Simulation summary

HSE06 hybrid DFT run on gallium nitride, defect pair of a B-on-Ga substitution and a Fe-on-Ga substitution (B_{Ga}–Fe_{Ga}), spin state with total moment 4 μB for defect charge +1 and 5 μB for defect charge 0 (remark: may be a broken-symmetry spin state; from an extrapolated curve; such barriers missed their lab check, and real ones can be far lower) finished: electron capture barrier from Marcus theory (initial charge state +1) = 1.00 eV, classical hole-capture energy barrier from the crossing of the configuration-coordinate curves, initial charge 0 = 0.25 eV, Marcus barrier for hole capture in charge state 0 = 0.14 eV
r2SCAN+rVV10 run on freestanding (111)-oriented cubic fluorite CeO2 (Fm-3m) film 5 cation layers thick, O → 2 Cl substitution, 1 per 51 Å² on each side (remark: not checked against measurements) finished: average bond length in cation layer 1 from the surface (averaged over both surfaces) = 2.356 Å, average bond length in cation layer 2 from the surface (averaged over both surfaces) = 2.349 Å, average bond length in cation layer 3 from the surface (averaged over both surfaces) = 2.350 Å
r2SCAN ΔSCF on r2SCAN+rVV10 geometries run on surface-hydroxylated anatase TiO2(001) (4.7 OH_t/nm²), N atom (in C11H24N3Zr; bonded to 2 C and Zr; N-C 1.44 to 1.45 Å, N-Zr 2.11 Å) of reacted ZrCp(NMe2)3 (turned into C11H24N3Zr (with H from the slab, on O)), surface coverage 0.78 nm⁻² (remark: not checked against measurements; the real surface's full reconstruction is left out; other products may be lower) finished: N 1s BE shift relative to the average over 3 N atoms with 2 C and one Zr neighbor in free ZrCp(NMe2)3 molecules = -0.36 eV, initial-state part of the N 1s shift (relative to N bonded to 2 C and Zr in gaseous ZrCp(NMe2)3, a mean over 3 such atoms) = 0.49 eV, final-state (screening) part of the N 1s shift (relative to N bonded to 2 C and Zr in gaseous ZrCp(NMe2)3, a mean over 3 such atoms) = -0.85 eV
r2SCAN + T-matrix and Boltzmann transport run on 3C-silicon carbide, Cu-on-C substitution (Cu_{C}), charge state 0, 3 unpaired spins (remark: this method missed its lab check; leaves out scattering by the defect's spin or reorientation; may not be converged in the phonon mesh) finished: defect concentration n_d that lowers κ_L by 10% at 300 K = 2.3e+18 per cm³, defect concentration n_d that lowers κ_L by 50% at 300 K = 6.1e+19 per cm³
CCSD(T) with measured sublimation enthalpies run on reaction MoH2Cp2(g) + 16 N2H4(g) → Mo(s) + 10 HCN(g) + 22 NH3(g) finished: enthalpy change of the reaction at 298 K = -15.93 eV
HSE06 ΔSCF run on nitrided SiO2 on the polar faces of 4H-SiC, Si atom (bonded to 2 O at 1.62 to 1.63 Å and 2 N at 1.67 to 1.92 Å; 2.5 Å from the defect's centre; 1.7 Å into the amorphous SiO2 from the interface at the Si face (0001) of 4H-SiC) at an O vacancy (charge +2; 3.9 Å into the amorphous SiO2 from the interface at the Si face (0001) of 4H-SiC) in a stack (remark: atoms' shifts narrowly missed their lab check; one small model of the interface; the frozen core made Si's shifts 12% too large in test molecules; not converged with the cell's size) finished: ΔBE (Si 2p, same atom, with defect minus without) = 1.32 eV
r2SCAN on HSE06 geometries run on m-zirconia, Tc-on-Zr substitution (Tc_{Zr}), charge +1, spin 1, about C1 symmetry, nucleus: O with 1 Tc at 2.05 Å and 3 Zr at 2.18 to 2.31 Å, 2.05 Å from the atom with the most spin (remark: in a test radical the isotropic part was over 25% off the all-electron value) finished: a_iso(¹⁷O) = -3.98 MHz, ¹⁷O dipolar hyperfine coupling T (A∥ = a_iso + 2T) = -3.34 MHz
ωB97X-D3(BJ) run on TS of the protolysis RhF6(g) + CH3SH(g) → Rh(CH3S)F5(g) + HF(g), quartet path, step 2 of 2 finished: Rh-F bond length (bond that breaks during the reaction) = 2.65 Å, Mayer bond index of the Rh-F bond that the reaction cleaves = 0.18, H-S bond length (bond that breaks during the reaction) = 3.39 Å, Mayer bond index of the H-S bond that the reaction cleaves = 0.00, d(Rh–S) for the bond formed by the reaction = 2.59 Å, Rh-S Mayer bond order (bond formed by the reaction) = 0.44